Q: What does DFT-PBEsol give for ordered Ge0.5Si0.5O2 (space group P-42_1m)?
A: The volume is 8.6 Å^3/atom.

Q: What does MACE-MPA-0 (machine-learned potential) give for a sheet of NbTeSe (remark: without LO-TO splitting)?
A: The highest Γ-point phonon frequency is 276 cm⁻¹.